monoclinic K2NbBr2Cl4 (C2/m)
functional: r2SCAN+rVV10
nearest neighbours (Nb–Cl): 2.41 Å
nearest neighbours (Nb–Br): 2.60 Å
nearest neighbours (K–Cl): 3.30 Å

Dy3Co6Sn5 (Immm)
functional: r2SCAN meta-GGA
nearest neighbours (Co–Co): 2.52 Å
nearest neighbours (Co–Sn): 2.57 Å
nearest neighbours (Dy–Co): 3.00 Å

rhombohedral Ca2Pd3Ge (R-3m)
functional: r2SCAN meta-GGA
nearest neighbours (Pd–Ge): 2.62 Å
nearest neighbours (Ca–Pd): 3.01 Å

monoclinic V4Mo5 (C2/m)
functional: r2SCAN meta-GGA
nearest neighbours (V–Mo): 2.63 Å
nearest neighbours (Mo–Mo): 2.64 Å

cubic Cs2LiAmI6 (Fm-3m)
functional: r2SCAN+rVV10
nearest neighbours (Li–I): 2.92 Å
nearest neighbours (Am–I): 3.06 Å
nearest neighbours (Cs–I): 4.23 Å

trigonal Rb3LiCd2F9 (P-3m1)
functional: r2SCAN meta-GGA
nearest neighbours (Li–F): 2.07 Å
nearest neighbours (Cd–F): 2.14 Å
nearest neighbours (Rb–F): 2.97 Å

orthorhombic CaMg2VF8 (Cmmm)
functional: r2SCAN+U
nearest neighbours (Mg–F): 1.96 Å
nearest neighbours (V–F): 2.08 Å
nearest neighbours (Ca–F): 2.21 Å

LaPt2Ga3 (Cmcm)
functional: r2SCAN meta-GGA
nearest neighbours (Pt–Ga): 2.51 Å
nearest neighbours (Ga–Ga): 2.52 Å
nearest neighbours (La–Ga): 3.21 Å